Calculated properties

r²SCAN with HSE06's shift gives IGTO glass (In:Sn:Ga = 65:24:11) (remark: a learned potential made the glass) an optical constant n at 633 nm of 2.110.

r²SCAN with HSE06's shift gives amorphous Sn63In29Ga8 oxide (remark: a learned potential made the glass) an optical constant n at 633 nm of 2.091.

r²SCAN with HSE06's shift gives Sn-Si-Mg-Ga-O glass (cation ratio Sn:Si:Mg:Ga = 56:20:19:5) (remark: a learned potential made the glass) an optical constant n at 633 nm of 1.897.

r²SCAN with HSE06's shift predicts that Si<sub>0.577</sub>C<sub>0.282</sub>N<sub>0.141</sub>:H glass (22 at.% H, density 2.372 g/cm³) (remark: a learned potential made the glass; this method failed a lab check: refractive index) has an optical constant n at 633 nm of 2.603.